DFT results

Within r²SCAN+rVV10, a neutral missing Hf atom in HfRhNi2 (space group P4/mmm, tetragonal) (32-site supercell) is found to have a D(E) averaged from about 0.4 eV below to about 0.4 eV above E_F of 0.731 states/eV per atom, a spin polarisation near the Fermi level of -39.67 %, a M_tot per cell of 7.774 μ_B and a maximum local spin moment of 0.543 μ_B.
Within v2-sregTM, Ga substituting for Al (site 1 of 3) in Sr4CaAl9 (space group R-3m) (3.7% Ga) is found to have a D(E) averaged from about 0.4 eV below to about 0.4 eV above E_F of 0.441 states/eV per atom.